Calculated properties

compound  case  method  remark  result
the aqueous cleavage of the Si-N bond of Si(NH2)F2-NHSiH3 (a cluster model of silicon nitride) by H3PO4  3 further explicit waters, etchant at 1 mol/L, associative path  ωB97M-V/C-PCM//B3LYP-D4  this method missed its lab check; the change with temperature is unreliable; probably overstates the barrier, as another protonated group would leave first; ωB97M-V's Si-N barriers are far below those from measured etch rates  log10 of the Eyring rate per bond in s⁻¹ (80 °C, 1 mol/L of etchant) 5.8; log10 of the Eyring rate per bond in s⁻¹ (160 °C, 1 mol/L of etchant) 5.2
HF-assisted hydrolysis of the B–F bond of [B(OH)2F-F]⁻ in aqueous solution  dissociative mechanism, 3 additional explicit waters, etchant concentration 1 mol/L  r2SCAN-D4/SMD//B3LYP-D4  this method missed its lab check; the change with temperature is unreliable  log10 of the Eyring rate per bond in s⁻¹ (80 °C, 1 mol/L of etchant) 4.7